{"formula": "SnGe", "sg": "F-43m", "case": "(110) surface, 8.6 Å film, hydrogen-capped", "xc": "LDA", "remark": "doubtful: it includes the strain energy of another functional's geometry", "excess energy per unit surface area vs. the bulk and free H2 molecules [J/m²]": 0.371}
{"formula": "4H-carborundum", "case": "(10-10) slab, H-terminated 8.0 Å slab", "xc": "PET-OMat-S (machine-learned potential)", "excess energy per unit surface area vs. the bulk and free H2 molecules [J/m²]": -0.168}
{"formula": "zincblende Si0.5Ge0.5", "sg": "F-43m", "case": "(110) slab, H-terminated 11.9 Å slab", "xc": "LDA", "remark": "doubtful: it includes the strain energy of another functional's geometry", "excess energy per unit surface area vs. the bulk and free H2 molecules [J/m²]": 0.201}
{"formula": "rhombohedral ordered Sn0.25Si0.25Ge0.5", "sg": "R3m", "case": "(11-20) slab, H-terminated 6.3 Å slab", "xc": "PET-MAD-S 1.6 (machine-learned potential)", "excess energy per unit surface area vs. the bulk and free H2 molecules [J/m²]": 0.344}